PBEsol predicts that the band of the Si-O stretch of OH bonded to Hf and Si (one mode per cell) at the reacting site after the step Hf-O-H* + SiH3(NiPr2) → Hf-O-SiH3* + HNiPr2 (earlier: HfCl4 binds at O-H and loses Cl as HCl, then H2O replaces the grafted group's Cl with OH, releasing HCl (three times)) on α-cristobalite SiO$_2$(101) surface with 4.9 single silanol groups per nm² (lateral cell size 1.6 nm²) (remark: the product may have lower forms) has an average length of the stretching bonds of 1.679 Å.